Relaxed structures from a DFT study of Mo at the coincidence interface of Ir(111) with Al-terminated α-Al2O3(0001)

They can include metastable forms and reference structures, such as a clean host or a free molecule. Learned potentials proposed many of the starting structures, and made any amorphous part.

A periodic cell (Al32Ir71MoO48), relaxed in r2SCAN with the first 28 atoms held:
152
Lattice="8.1561 4.7089 0 -8.1561 4.7089 0 0 0 22.6307" pbc="T T T"
O 1.307 0.859 19.34
O 2.683 3.057 19.34
O -2.771 3.213 19.34
O 0.092 3.15 19.34
O 5.385 3.213 19.34
O -1.395 5.411 19.34
O 6.761 5.411 19.34
O -3.987 5.504 19.34
O 4.17 5.504 19.34
O 1.307 5.568 19.34
O 2.683 7.766 19.34
O 0.092 7.859 19.34
Al -1.358 2.355 19.855
Al -5.436 4.71 19.855
Al 2.72 4.71 19.855
Al -1.358 7.064 19.855
Ir 1.306 0.819 21.893
Ir 2.718 3.076 21.893
Ir -2.772 3.174 21.893
Ir 0.058 3.17 21.893
Ir 5.384 3.174 21.893
Ir -1.36 5.43 21.893
Ir 6.796 5.43 21.893
Ir -4.02 5.525 21.893
Ir 1.306 5.528 21.893
Ir 4.136 5.525 21.893
Ir 2.718 7.785 21.893
Ir 0.058 7.879 21.893
Ir -1.358 2.353 1.436
Ir -5.438 4.708 1.436
Ir 2.72 4.709 1.439
Ir -1.358 7.065 1.436
Ir 0.001 0 1.48
Ir -4.08 2.357 1.475
Ir 1.358 2.354 1.474
Ir 4.083 2.356 1.475
Ir -2.718 4.71 1.478
Ir 0.001 4.705 1.475
Ir 5.44 4.708 1.474
Ir 1.36 7.067 1.474
Ir -2.727 1.577 3.642
Ir -5.425 6.284 3.643
Ir 0 6.268 3.643
Ir 0 1.569 3.665
Ir -6.797 3.926 3.664
Ir -4.08 3.927 3.662
Ir -1.357 3.921 3.662
Ir 1.361 3.922 3.661
Ir 4.081 3.927 3.662
Ir -2.715 6.281 3.662
Ir 2.718 6.28 3.662
Ir -1.356 8.633 3.664
Ir -1.35 0.781 5.899
Ir 1.354 0.782 5.901
Ir -5.435 3.139 5.899
Ir -2.715 3.14 5.908
Ir 0.001 3.141 5.899
Ir 2.72 3.139 5.907
Ir 5.439 3.14 5.9
Ir -4.077 5.495 5.907
Ir -1.357 5.495 5.906
Ir 1.362 5.497 5.907
Ir 4.08 5.495 5.907
Ir 0.002 7.858 5.9
Ir -1.342 2.333 8.085
Ir 1.346 2.335 8.081
Ir -4.074 2.356 8.121
Ir 4.08 2.356 8.123
Ir -5.461 4.707 8.084
Ir -2.716 4.711 8.09
Ir 0.004 4.712 8.121
Ir 2.722 4.71 8.092
Ir 5.466 4.71 8.081
Ir -1.344 7.088 8.083
Ir 1.35 7.09 8.081
Mo 0.004 0.002 8.161
Ir -2.667 1.539 10.303
Ir 2.666 1.541 10.3
Ir 0.003 1.62 10.292
Ir -6.752 3.899 10.292
Ir -1.416 3.899 10.295
Ir 1.415 3.897 10.296
Ir 6.753 3.9 10.29
Ir -4.069 3.985 10.296
Ir 4.078 3.986 10.297
Ir -2.668 6.244 10.297
Ir 2.666 6.245 10.295
Ir 0.003 6.338 10.303
Al -4.077 2.356 12.336
Al 4.078 2.355 12.336
Al 0.002 4.71 12.336
Al 0.001 0 12.352
O 2.629 1.56 12.847
O 1.415 3.849 12.841
O -1.449 3.912 12.84
O -4.043 4.01 12.841
O 4.117 4.01 12.84
O -2.661 6.207 12.84
O 5.493 6.206 12.845
O 2.627 6.269 12.839
O 0.037 6.363 12.846
O 0.04 1.652 12.861
O 6.707 3.917 12.861
O 1.412 8.559 12.861
Al 2.72 4.71 13.747
Al -1.358 2.355 13.753
Al -5.436 4.709 13.754
Al -1.359 7.064 13.754
Al 1.36 2.354 14.017
Al -2.718 4.71 14.01
Al 5.44 4.709 14.016
Al 1.36 7.065 14.016
O -1.366 0.896 15.002
O -2.621 3.092 14.994
O -0.09 3.083 14.998
O -5.44 3.248 14.998
O 2.714 3.249 14.994
O -6.696 5.446 15.003
O -4.166 5.434 14.995
O 1.458 5.445 14.994
O 3.988 5.435 14.994
O -1.365 5.602 14.994
O -2.623 7.798 14.998
O -0.09 7.787 15.002
Al 0.001 0.001 15.853
Al -4.076 2.355 15.852
Al 4.078 2.354 15.852
Al 0.001 4.711 15.851
Al -1.357 2.355 16.337
Al -5.436 4.709 16.338
Al 2.72 4.71 16.335
Al -1.359 7.065 16.337
O 0.008 1.462 17.191
O 2.812 1.631 17.189
O -4.07 3.816 17.19
O 4.085 3.816 17.189
O -1.268 3.985 17.19
O 1.264 3.974 17.189
O 6.889 3.985 17.191
O 0.007 6.17 17.189
O -2.815 6.328 17.19
O 2.811 6.339 17.189
O 5.341 6.329 17.189
O 1.263 8.682 17.191
Al 1.36 2.356 18.173
Al -2.718 4.71 18.174
Al 5.438 4.709 18.173
Al 1.361 7.064 18.173
Al 0.001 0.001 18.436
Al -4.077 2.355 18.436
Al 4.079 2.355 18.436
Al 0.001 4.709 18.436

A periodic cell (Al32Ir71MoO48), relaxed in r2SCAN with the first 28 atoms held:
152
Lattice="8.1561 4.7089 0 -8.1561 4.7089 0 0 0 22.6307" pbc="T T T"
O 1.307 0.859 19.34
O 2.683 3.057 19.34
O -2.771 3.213 19.34
O 0.092 3.15 19.34
O 5.385 3.213 19.34
O -1.395 5.411 19.34
O 6.761 5.411 19.34
O -3.987 5.504 19.34
O 4.17 5.504 19.34
O 1.307 5.568 19.34
O 2.683 7.766 19.34
O 0.092 7.859 19.34
Al -1.358 2.355 19.855
Al -5.436 4.71 19.855
Al 2.72 4.71 19.855
Al -1.358 7.064 19.855
Ir 1.306 0.819 21.893
Ir 2.718 3.076 21.893
Ir -2.772 3.174 21.893
Ir 0.058 3.17 21.893
Ir 5.384 3.174 21.893
Ir -1.36 5.43 21.893
Ir 6.796 5.43 21.893
Ir -4.02 5.525 21.893
Ir 1.306 5.528 21.893
Ir 4.136 5.525 21.893
Ir 2.718 7.785 21.893
Ir 0.058 7.879 21.893
Ir -1.357 2.354 1.437
Ir -5.437 4.711 1.437
Ir 2.718 4.708 1.437
Ir -1.359 7.064 1.438
Ir 0.001 0.003 1.472
Ir -4.077 2.355 1.475
Ir 1.36 2.355 1.484
Ir -2.722 4.711 1.478
Ir 0.004 4.708 1.472
Ir 5.441 4.712 1.479
Ir -4.079 7.062 1.472
Ir 1.36 7.06 1.478
Ir -1.368 3.929 3.643
Ir 4.088 3.931 3.644
Ir 1.361 8.622 3.643
Ir -2.714 1.572 3.663
Ir 0.003 1.573 3.667
Ir 2.717 1.57 3.667
Ir -4.08 3.928 3.663
Ir 1.361 3.922 3.667
Ir -2.72 6.281 3.662
Ir 0.001 6.277 3.663
Ir 2.72 6.275 3.662
Ir -1.355 8.634 3.663
Ir -1.357 0.786 5.902
Ir 1.36 0.794 5.907
Ir -5.434 3.141 5.907
Ir -2.717 3.139 5.907
Ir 0.01 3.138 5.906
Ir 2.714 3.134 5.907
Ir 5.438 3.14 5.906
Ir -4.077 5.495 5.902
Ir -1.355 5.493 5.906
Ir 1.362 5.495 5.902
Ir 4.079 5.495 5.906
Ir 0.001 7.851 5.906
Ir 0.015 0.022 8.12
Ir -4.075 2.356 8.124
Ir -1.329 2.355 8.087
Mo 1.362 2.355 8.139
Ir 4.058 2.354 8.121
Ir -5.447 4.737 8.088
Ir -2.715 4.71 8.085
Ir 0.016 4.691 8.122
Ir 2.704 4.688 8.087
Ir 5.439 4.71 8.086
Ir -1.357 7.064 8.087
Ir 1.363 7.066 8.085
Ir -0.003 1.636 10.297
Ir -6.745 3.895 10.305
Ir -1.411 3.895 10.303
Ir 1.42 3.897 10.297
Ir 6.738 3.891 10.297
Ir -4.07 3.975 10.297
Ir 4.08 3.983 10.303
Ir -5.492 6.241 10.296
Ir -2.659 6.246 10.298
Ir 5.48 6.247 10.297
Ir 0.001 6.346 10.298
Ir 2.671 6.259 10.294
Al -4.077 2.355 12.338
Al 4.085 2.36 12.337
Al -0.005 4.712 12.337
Al 0.002 9.412 12.337
O 0.038 1.65 12.843
O 2.633 1.563 12.842
O -1.452 3.913 12.846
O 1.411 3.853 12.843
O 6.705 3.914 12.844
O -4.041 4.01 12.842
O 4.115 4.012 12.847
O -2.661 6.204 12.845
O 5.495 6.205 12.842
O 2.627 6.268 12.844
O 0.038 6.365 12.844
O 1.418 8.558 12.846
Al -1.357 2.353 13.75
Al -5.435 4.712 13.75
Al 2.717 4.71 13.751
Al -1.358 7.064 13.752
Al 1.361 2.355 14.01
Al -2.718 4.709 14.014
Al 5.438 4.71 14.014
Al 1.362 7.064 14.014
O -1.364 0.894 14.996
O -2.621 3.09 14.995
O -0.09 3.08 14.995
O -5.441 3.249 14.995
O 2.713 3.249 14.995
O -6.698 5.446 14.994
O -4.167 5.435 14.995
O 1.457 5.446 14.996
O 3.987 5.436 14.996
O -1.364 5.603 14.995
O -2.621 7.8 14.996
O -0.09 7.79 14.995
Al 0.002 0.001 15.851
Al -4.077 2.355 15.852
Al 4.079 2.355 15.851
Al 0.001 4.709 15.851
Al -1.358 2.355 16.336
Al -5.436 4.709 16.336
Al 2.72 4.71 16.336
Al -1.358 7.064 16.337
O 0.008 1.462 17.188
O 2.811 1.63 17.188
O -4.07 3.816 17.189
O 4.086 3.816 17.189
O -1.267 3.985 17.189
O 1.263 3.974 17.189
O 6.889 3.985 17.189
O 0.008 6.17 17.189
O -2.815 6.328 17.189
O 2.811 6.339 17.189
O 5.341 6.328 17.189
O 1.263 8.683 17.189
Al 1.361 2.355 18.173
Al -2.718 4.71 18.174
Al 5.439 4.71 18.174
Al 1.361 7.064 18.174
Al 0.001 0.001 18.436
Al -4.077 2.355 18.436
Al 4.079 2.355 18.436
Al 0.001 4.71 18.436

A periodic cell (Al32Ir71MoO48), relaxed in r2SCAN with the first 28 atoms held:
152
Lattice="8.1561 4.7089 0 -8.1561 4.7089 0 0 0 22.6307" pbc="T T T"
O 1.307 0.859 19.34
O 2.683 3.057 19.34
O -2.771 3.213 19.34
O 0.092 3.15 19.34
O 5.385 3.213 19.34
O -1.395 5.411 19.34
O 6.761 5.411 19.34
O -3.987 5.504 19.34
O 4.17 5.504 19.34
O 1.307 5.568 19.34
O 2.683 7.766 19.34
O 0.092 7.859 19.34
Al -1.358 2.355 19.855
Al -5.436 4.71 19.855
Al 2.72 4.71 19.855
Al -1.358 7.064 19.855
Ir 1.306 0.819 21.893
Ir 2.718 3.076 21.893
Ir -2.772 3.174 21.893
Ir 0.058 3.17 21.893
Ir 5.384 3.174 21.893
Ir -1.36 5.43 21.893
Ir 6.796 5.43 21.893
Ir -4.02 5.525 21.893
Ir 1.306 5.528 21.893
Ir 4.136 5.525 21.893
Ir 2.718 7.785 21.893
Ir 0.058 7.879 21.893
Ir -1.359 2.354 1.446
Ir -5.438 4.71 1.441
Ir 2.721 4.71 1.441
Ir -1.359 7.061 1.441
Ir 0.002 0.002 1.472
Ir -4.075 2.353 1.472
Ir 1.358 2.353 1.475
Ir 4.079 2.355 1.475
Ir -2.716 4.709 1.475
Ir -0.001 4.709 1.472
Ir 5.437 4.712 1.475
Ir 1.36 7.064 1.478
Ir -4.088 3.931 3.643
Ir 1.371 3.931 3.642
Ir -1.357 8.62 3.642
Ir -2.715 1.572 3.666
Ir -0.002 1.572 3.667
Ir 2.717 1.571 3.663
Ir -6.798 3.927 3.663
Ir -1.358 3.921 3.666
Ir 4.082 3.927 3.664
Ir -2.717 6.275 3.663
Ir 0.001 6.277 3.663
Ir 2.723 6.28 3.663
Ir -1.355 0.793 5.905
Ir 1.361 0.786 5.902
Ir -5.434 3.139 5.906
Ir -2.711 3.135 5.906
Ir -0.006 3.138 5.907
Ir 2.721 3.139 5.907
Ir 5.439 3.141 5.908
Ir -4.075 5.495 5.907
Ir -1.357 5.494 5.902
Ir 1.36 5.494 5.906
Ir 4.08 5.495 5.903
Ir 0.002 7.852 5.906
Ir -0.008 0.024 8.123
Ir -4.051 2.356 8.121
Mo -1.357 2.356 8.139
Ir 1.334 2.352 8.085
Ir 4.081 2.356 8.124
Ir -5.433 4.71 8.088
Ir -2.699 4.686 8.085
Ir -0.011 4.691 8.122
Ir 2.72 4.709 8.089
Ir 5.454 4.735 8.085
Ir -1.357 7.066 8.088
Ir 1.362 7.065 8.082
Ir 0.01 1.633 10.298
Ir -1.419 3.9 10.296
Ir 1.409 3.894 10.304
Ir 6.745 3.897 10.303
Ir -4.074 3.982 10.305
Ir 4.077 3.977 10.297
Ir -5.48 6.25 10.294
Ir 2.659 6.247 10.297
Ir 5.49 6.24 10.298
Ir -2.672 6.256 10.296
Ir 0.005 6.346 10.297
Ir 1.416 8.598 10.297
Al -4.083 2.359 12.34
Al 4.079 2.355 12.336
Al 0.008 4.714 12.339
Al 0.001 9.411 12.339
O 0.037 1.649 12.844
O 2.627 1.559 12.842
O 1.417 3.849 12.846
O -1.444 3.916 12.843
O 6.704 3.914 12.846
O -4.039 4.012 12.847
O 4.115 4.011 12.841
O -2.661 6.205 12.84
O 5.489 6.208 12.844
O 2.627 6.267 12.847
O 0.037 6.366 12.847
O 1.418 8.559 12.847
Al -1.358 2.355 13.748
Al -5.435 4.711 13.752
Al 2.72 4.708 13.752
Al -1.36 7.064 13.752
Al 1.36 2.353 14.013
Al -2.715 4.71 14.013
Al 5.438 4.711 14.013
Al 1.36 7.064 14.016
O -1.365 0.895 14.995
O -2.62 3.091 14.995
O -0.09 3.08 14.995
O -5.441 3.249 14.996
O 2.714 3.248 14.995
O -6.698 5.445 14.996
O -4.167 5.436 14.995
O 1.457 5.445 14.996
O 3.988 5.435 14.996
O -1.365 5.603 14.996
O -2.622 7.8 14.995
O -0.09 7.79 14.996
Al 0.001 0.001 15.852
Al -4.076 2.355 15.852
Al 4.079 2.355 15.852
Al 0.001 4.709 15.851
Al -1.358 2.355 16.335
Al -5.436 4.71 16.337
Al 2.72 4.71 16.337
Al -1.358 7.064 16.337
O 0.008 1.462 17.189
O 2.811 1.63 17.189
O -4.07 3.816 17.189
O 4.086 3.816 17.189
O -1.267 3.985 17.189
O 1.263 3.973 17.189
O 6.889 3.985 17.189
O 0.008 6.17 17.189
O -2.815 6.328 17.189
O 2.811 6.339 17.189
O 5.341 6.328 17.189
O 1.263 8.683 17.189
Al 1.36 2.355 18.174
Al -2.717 4.71 18.174
Al 5.438 4.71 18.174
Al 1.361 7.064 18.174
Al 0.001 0.001 18.436
Al -4.077 2.355 18.436
Al 4.079 2.355 18.436
Al 0.001 4.71 18.436

A periodic cell (Al32Ir71MoO48), relaxed in r2SCAN with the first 28 atoms held:
152
Lattice="8.1561 4.7089 0 -8.1561 4.7089 0 0 0 22.6307" pbc="T T T"
O 1.307 0.859 19.34
O 2.683 3.057 19.34
O -2.771 3.213 19.34
O 0.092 3.15 19.34
O 5.385 3.213 19.34
O -1.395 5.411 19.34
O 6.761 5.411 19.34
O -3.987 5.504 19.34
O 4.17 5.504 19.34
O 1.307 5.568 19.34
O 2.683 7.766 19.34
O 0.092 7.859 19.34
Al -1.358 2.355 19.855
Al -5.436 4.71 19.855
Al 2.72 4.71 19.855
Al -1.358 7.064 19.855
Ir 1.306 0.819 21.893
Ir 2.718 3.076 21.893
Ir -2.772 3.174 21.893
Ir 0.058 3.17 21.893
Ir 5.384 3.174 21.893
Ir -1.36 5.43 21.893
Ir 6.796 5.43 21.893
Ir -4.02 5.525 21.893
Ir 1.306 5.528 21.893
Ir 4.136 5.525 21.893
Ir 2.718 7.785 21.893
Ir 0.058 7.879 21.893
Ir -1.363 2.35 1.436
Ir -5.442 4.708 1.437
Ir 2.714 4.708 1.443
Ir -1.364 7.059 1.436
Ir 1.357 2.35 1.476
Ir -2.723 4.705 1.482
Ir -0.004 4.705 1.472
Ir 5.432 4.707 1.476
Ir -4.085 7.058 1.472
Ir 1.354 7.062 1.476
Ir 4.074 7.06 1.472
Ir -0.005 9.413 1.478
Ir -0.004 1.566 3.66
Ir -4.088 3.921 3.659
Ir -1.366 3.919 3.654
Ir 1.354 3.916 3.659
Ir 4.07 3.916 3.659
Ir -5.443 6.272 3.667
Ir -2.729 6.275 3.658
Ir -0.006 6.274 3.658
Ir 2.713 6.271 3.654
Ir 5.432 6.275 3.657
Ir -1.363 8.628 3.654
Ir 1.355 8.631 3.66
Ir -2.734 3.134 5.901
Ir -0.022 3.142 5.872
Ir 2.71 3.128 5.909
Ir 5.44 3.14 5.868
Ir -6.802 5.489 5.907
Ir -4.091 5.489 5.909
Ir -1.371 5.49 5.9
Ir 1.349 5.481 5.9
Ir 4.071 5.484 5.9
Ir 6.794 5.492 5.899
Ir -0.001 7.845 5.9
Ir 2.711 7.825 5.871
Ir 1.373 2.33 8.144
Ir -1.364 2.353 8.076
Ir -2.723 4.697 8.081
Ir -0.012 4.696 8.112
Ir 2.709 4.709 8.08
Ir 5.431 4.693 8.068
Ir -1.375 7.063 8.072
Ir 1.359 7.059 8.076
Ir 4.063 7.058 8.115
Ir -0.015 9.406 8.118
Ir -5.449 4.726 8.15
Ir -4.107 7.044 8.173
Mo 2.631 1.523 10.301
Ir -0.02 1.617 10.297
Ir -1.414 3.887 10.289
Ir 1.398 3.901 10.293
Ir 4.061 3.947 10.293
Ir 6.737 3.889 10.285
Ir -4.072 3.969 10.304
Ir -2.704 6.246 10.297
Ir 2.659 6.246 10.287
Ir 5.454 6.236 10.293
Ir -0.023 6.309 10.292
Ir 1.392 8.586 10.309
Al -0.002 4.719 12.34
Al 8.134 4.702 12.332
Al 4.086 7.042 12.34
Al -3.994 7.11 12.377
O 2.655 1.552 12.672
O 0.043 1.651 12.843
O 1.421 3.855 12.839
O -4.029 4.002 12.82
O 1.414 8.564 12.821
O -1.441 3.913 12.861
O 6.705 3.913 12.887
O 4.127 4.033 12.895
O -2.634 6.197 12.884
O 5.499 6.204 12.874
O 2.632 6.274 12.867
O 0.048 6.363 12.874
Al -5.426 4.721 13.706
Al -1.352 2.357 13.758
Al 2.718 4.717 13.765
Al -1.338 7.065 13.781
Al 1.357 2.367 13.994
Al -2.704 4.707 14.019
Al 5.446 4.717 14.046
Al 1.37 7.069 14.018
O -1.355 0.902 15.012
O -2.618 3.096 15.004
O -0.082 3.083 14.996
O 2.716 3.234 14.977
O -5.433 3.263 14.985
O 1.465 5.445 15.009
O 3.988 5.437 15.022
O -6.686 5.457 14.952
O -4.173 5.451 14.962
O -1.358 5.604 15.019
O -2.611 7.803 15.021
O -0.074 7.794 15.009
Al 0.015 0.008 15.85
Al -4.075 2.363 15.856
Al 4.081 2.357 15.855
Al 0.007 4.709 15.859
Al -1.355 2.356 16.342
Al -5.429 4.712 16.318
Al 2.723 4.718 16.345
Al -1.355 7.066 16.352
O 0.017 1.463 17.185
O 2.813 1.629 17.179
O -4.068 3.821 17.183
O 4.084 3.815 17.191
O -6.887 3.982 17.18
O -1.262 3.984 17.194
O 1.268 3.974 17.19
O 6.893 3.988 17.195
O 0.012 6.172 17.197
O -2.817 6.325 17.192
O 2.811 6.348 17.193
O 5.343 6.331 17.195
Al 1.364 2.355 18.174
Al -2.717 4.71 18.176
Al 5.44 4.71 18.177
Al 1.362 7.068 18.176
Al 0.002 0.002 18.436
Al -4.076 2.356 18.438
Al 4.079 2.354 18.438
Al 0.003 4.71 18.44

A slab (Al32Ir71MoO48), relaxed in r2SCAN with the first 28 atoms held:
152
Lattice="8.1561 4.7089 0 -8.1561 4.7089 0 0 0 33.25" pbc="T T F"
O 1.308 0.858 13.185
O 0.092 3.149 13.185
O 2.684 3.057 13.185
O -2.77 3.213 13.185
O 5.386 3.213 13.185
O -1.394 5.411 13.185
O 6.762 5.411 13.185
O -3.986 5.504 13.185
O 4.17 5.504 13.185
O 1.308 5.567 13.185
O 2.684 7.766 13.185
O 0.092 7.858 13.185
Al -1.357 2.355 13.699
Al -5.436 4.709 13.699
Al 2.721 4.709 13.699
Al -1.357 7.064 13.699
Ir 1.307 0.819 15.738
Ir 2.719 3.075 15.738
Ir -2.771 3.173 15.738
Ir 0.058 3.17 15.738
Ir 5.385 3.173 15.738
Ir -1.359 5.43 15.738
Ir 6.797 5.43 15.738
Ir -4.02 5.525 15.738
Ir 1.307 5.528 15.738
Ir 4.136 5.525 15.738
Ir 2.719 7.784 15.738
Ir 0.058 7.879 15.738
Al 0.002 0 6.497
Al -4.076 2.355 6.497
Al 4.08 2.355 6.497
Al 0.002 4.709 6.497
O 2.613 1.553 6.673
O 0.042 1.671 6.673
O 1.43 3.84 6.673
O -1.465 3.908 6.673
O 6.691 3.908 6.673
O -4.037 4.026 6.673
O 4.12 4.026 6.673
O -2.649 6.194 6.673
O 5.508 6.194 6.673
O 2.613 6.262 6.673
O 0.042 6.38 6.673
O 1.43 8.549 6.673
Al -1.357 2.355 7.566
Al -5.435 4.709 7.566
Al 2.721 4.709 7.566
Al -1.357 7.064 7.566
Al 1.361 2.355 7.829
Al -2.717 4.709 7.829
Al 5.439 4.709 7.829
Al 1.361 7.064 7.829
O -1.354 0.888 8.834
O -2.629 3.085 8.834
O -0.089 3.091 8.834
O -5.432 3.243 8.834
O 2.724 3.243 8.834
O -6.707 5.439 8.834
O -4.167 5.445 8.834
O 1.449 5.44 8.834
O 3.989 5.445 8.834
O -1.354 5.597 8.834
O -2.629 7.794 8.834
O -0.089 7.8 8.834
Al 0.002 0 9.714
Al -4.076 2.355 9.714
Al 4.08 2.355 9.714
Al 0.002 4.709 9.714
Al -1.357 2.355 10.163
Al -5.435 4.709 10.163
Al 2.721 4.709 10.163
Al -1.357 7.064 10.163
O 0.007 1.462 11.034
O 2.811 1.628 11.034
O -4.072 3.817 11.034
O 4.085 3.817 11.034
O -1.266 3.982 11.034
O 1.266 3.974 11.034
O 6.89 3.982 11.034
O 0.007 6.171 11.034
O -2.812 6.329 11.034
O 2.812 6.337 11.034
O 5.344 6.329 11.034
O 1.266 8.683 11.034
Al 1.361 2.355 12.015
Al -2.717 4.71 12.015
Al 5.439 4.71 12.015
Al 1.361 7.063 12.015
Al 0.002 0 12.284
Al -4.076 2.355 12.284
Al 0.002 4.709 12.284
Al -4.076 7.064 12.284
Ir 0.001 0.003 17.945
Ir -4.077 2.354 17.949
Ir -1.357 2.354 17.913
Ir -5.438 4.711 17.913
Ir 0.004 4.707 17.945
Ir 2.718 4.707 17.913
Ir -4.079 7.062 17.945
Ir -1.359 7.063 17.916
Ir 1.36 2.355 17.961
Ir -2.721 4.711 17.956
Ir 5.441 4.711 17.957
Ir 1.36 7.06 17.956
Ir -2.715 1.571 20.139
Ir 0.003 1.572 20.142
Ir 2.719 1.57 20.142
Ir -4.078 3.926 20.139
Ir -1.366 3.929 20.121
Ir 1.361 3.923 20.141
Ir 4.088 3.93 20.122
Ir -2.719 6.28 20.138
Ir 0.002 6.277 20.139
Ir 2.721 6.277 20.139
Ir -1.355 8.634 20.139
Ir 1.361 8.623 20.121
Ir -1.355 0.787 22.376
Ir 1.362 0.796 22.381
Ir -5.435 3.141 22.378
Ir -2.715 3.141 22.378
Ir 0.012 3.135 22.381
Ir 2.713 3.134 22.382
Ir 5.439 3.141 22.378
Ir -4.078 5.496 22.376
Ir -1.356 5.493 22.378
Ir 1.362 5.492 22.375
Ir 4.081 5.494 22.379
Ir 0.003 7.85 22.378
Ir 0.017 0.021 24.583
Ir -4.076 2.357 24.576
Ir -1.332 2.357 24.579
Ir 4.057 2.355 24.584
Ir -5.448 4.731 24.581
Ir -2.716 4.711 24.579
Ir 0.015 4.687 24.585
Ir 2.71 4.689 24.58
Ir 5.44 4.71 24.583
Ir -1.356 7.063 24.57
Ir 1.363 7.063 24.579
Mo 1.362 2.356 24.655
Ir -4.065 3.915 26.743
Ir -2.701 6.275 26.743
Ir -0.002 6.295 26.743
Ir 2.725 6.293 26.744
Ir 5.428 6.276 26.744
Ir -1.366 8.624 26.743
Ir 0.017 1.58 26.767
Ir 2.707 1.58 26.768
Ir -6.794 3.926 26.758
Ir -1.356 3.923 26.758
Ir 1.364 3.908 26.769
Ir 4.078 3.924 26.758
